## bare Ru(0001), (benzene)(1,3-cyclohexadiene)ruthenium adsorbed, 1.01 nm² cell
r2SCAN+rVV10 results
remark: crowded by its periodic images; the adsorbed molecule has a nearly broken bond
smallest adsorbate–substrate Ru–Ru separation: 2.24 Å
nearest-neighbor distance from the molecule's C to surface Ru: 2.18 Å
maximum Ru-C bond elongation upon adsorption: 113 %
q_Bader of the adsorbed molecule: -0.78 e